[PBE] Sn2Si3C2Ge3 in Cm: lowest optical-branch frequency at the BZ center (negative for an imaginary mode) = 47.26 cm-1
[MACE-MPA-0 (machine-learned potential)] PdNi3 in Pmmm, #47: lowest optical-branch frequency at the BZ center (negative for an imaginary mode) = 122.1 cm-1
[PBEsol] AgCuSn in I4/mmm, #139: lowest optical-branch frequency at the BZ center (negative for an imaginary mode) = 66.40 cm-1
[PBE] HfPdBi in I4mm: lowest optical-branch frequency at the BZ center (negative for an imaginary mode) = 48.78 cm-1
[r²SCAN] NbMoN2 in P-6m2, #187: lowest optical-branch frequency at the BZ center (negative for an imaginary mode) = 124.3 cm-1
[MACE-MPA-0+D3(BJ) (machine-learned potential)] ordered SnSe1.25S0.75 in Cm, #8: lowest optical-branch frequency at the BZ center (negative for an imaginary mode) = 54.38 cm-1
[MEAM (force field)] MnFeNi2 in P4mm, #99: lowest optical-branch frequency at the BZ center (negative for an imaginary mode) = 118.2 cm-1
[PBEsol] ordered NiGe0.5Si0.5 in Pmm2, #25: lowest optical-branch frequency at the BZ center (negative for an imaginary mode) = 146.6 cm-1
[PET-OMat-S (machine-learned potential)] AgCuAs2Te2 in Pmn21, #31: lowest optical-branch frequency at the BZ center (negative for an imaginary mode) = 19.55 cm-1
[PET-OMat-S (machine-learned potential)] TiRuNiAl in P4mm, #99: lowest optical-branch frequency at the BZ center (negative for an imaginary mode) = 164.9 cm-1
[PET-OMAD-S (machine-learned potential)] Ga2Al3As3Sb2 in Cm, #8: lowest optical-branch frequency at the BZ center (negative for an imaginary mode) = 52.27 cm-1
[MEAM (force field)] Co2Cu in I4/mmm, #139: lowest optical-branch frequency at the BZ center (negative for an imaginary mode) = 160.1 cm-1
[SevenNet-l3i5+D3(BJ) (machine-learned potential)] InGaS3 in R32, #155: lowest optical-branch frequency at the BZ center (negative for an imaginary mode) = 46.57 cm-1
[PET-OMat-S (machine-learned potential)] La3Sc in Imm2, #44: lowest optical-branch frequency at the BZ center (negative for an imaginary mode) = 46.74 cm-1
[PBEsol] HfWN2 in P-6m2: lowest optical-branch frequency at the BZ center (negative for an imaginary mode) = 131.2 cm-1
[MACE-MPA-0+D3(BJ) (machine-learned potential)] ordered Cd0.8Hg0.2Te in Imm2, #44: lowest optical-branch frequency at the BZ center (negative for an imaginary mode) = 21.18 cm-1